First-principles data

intermetallic TaAl (space group P63/mmc) by SCAN => electronic density of states near the Fermi level (within about 0.2 eV) 0.449 states/eV per atom, average electron speed at the Fermi level 6.126 10⁵ m/s
cesium lithium cadmium fluoride Cs2LiCdF6 (space group I4/mmm) by PBEsol => formation enthalpy -2.3 eV per atom